| Crystal | Space group | Case | Method | Remark | Result |
|---|---|---|---|---|---|
| WNb3C3 | R3m | - | MACE-MPA-0 (machine-learned potential) | without LO-TO splitting | maximum zone-center phonon frequency (no LO-TO splitting) 589 cm-1 |
| Hf2PtTe6 | P-3m1 | - | rVV10 | - | bulk modulus 35 GPa |
| CuV2O6 | P-1 | -0.5% uniaxial strain along [001] | PBEsol+DMFT | - | highest long-lived on-site d-electron moment in the paramagnetic (PM) phase 0.803 μ_B; max. d-shell μ_inst 0.933 μ_B |
| ordered Zr0.5Ti0.5S2Br1.5Cl0.5 | P1 | - | LDA | doubtful: it includes the strain energy of another functional's geometry | ΔH_f -1.39 eV per atom |
| GaAl2P3 | C222 | - | DSH | - | calculated E_g (direct) 2.392 eV |
| Ni2CuAl | I4/mmm | (001) plane strained biaxially by -0.5% | GGA-PBEsol | - | density of states N(E) averaged over approximately E_F ± 0.2 eV 0.336 states/eV per atom; mean carrier speed at the Fermi energy 6.586 10⁵ m/s |
| Lu3CuAg2O6 | C2/m | - | HSE | - | ΔH_f -2.39 eV per atom |
| ScWV4 | F-43m | - | r²SCAN | - | lowest ω_opt(Γ) (< 0 if imaginary) 93.14 cm-1 |
| Sb6S3Se2Te4 | Cm | pressurized to 1.5 GPa | rVV10 | - | a-axis lattice constant 21.59 Å; unit cell dimension b 4.154 Å; c lattice constant 10.08 Å; theoretical density 5.689 g/cm3; mean nearest-neighbor separation 2.851 Å; smallest first-neighbour distance of tellurium 2.985 Å |
| BaCuSn3 | I4mm | (100) plane strained biaxially by +0.5% | HSE | without LO-TO splitting | maximum zone-center phonon frequency (no LO-TO splitting) 167 cm-1 |
| cubic CdF2 | - | - | GGA-PBEsol | - | Γ-point frequency of the computational cell's topmost phonon branch 301.2 cm-1 |
| MgY2ScO | P4/mmm | - | HISS | doubtful: it relaxed to a cell whose proportions differ from the given one's by over 8% | volume 21.7 Å³ per atom |
| LaAuSi | P6_3/mmc | - | MACE-MPA-0 (machine-learned potential) | - | Voigt–Reuss–Hill shear modulus 37.76 GPa; VRH Young's modulus 95.31 GPa; elastic stiffness coefficient c11 140.0 GPa; elastic stiffness coefficient c12 46.90 GPa; elastic stiffness coefficient c13 42.60 GPa; elastic stiffness coefficient c33 79.98 GPa |
| RuGe2 | I4/mcm | - | r2SCAN+D3(BJ) | - | ΔH_f -0.11 eV per atom |
| Ca2RuIrGaSi | Pmm2 | - | HSE | - | lowest ω_opt(Γ) (< 0 if imaginary) 131.7 cm-1 |
| Ag2CdGeTe2Se2 | C2 | +0.75% biaxial strain in the (100) plane | GGA-PBEsol | doubtful: the gap is so narrow that the bands may be crossed or inverted | calculated E_g 0.04 eV |